Compound	System	Method	Remark	Minimum segregation energy over all sites, relative to the most stable bulk Cu site (negative if bound) [eV]
O at the Σ27 (115)[1-10] symmetric tilt grain boundary in fcc Cu	1.0 solute atoms/nm²	DFT-r2SCAN	this method missed its lab check; may depend on the cell's size	-0.80